DFT results

| formula | symmetry | method | remark | result |
|---|---|---|---|---|
| Fe$_3$Pd$_4$Ni | C2/m | DFT (PBEsol) | - | a-axis length 5.339 Å; cell length b 5.341 Å; unit-cell edge length c 7.804 Å |
| SrIrIn$_2$Ga$_2$ | Pmma | DFT (PBEsol) | without LO-TO splitting | maximum zone-center phonon frequency (no LO-TO splitting) 317 cm-1 |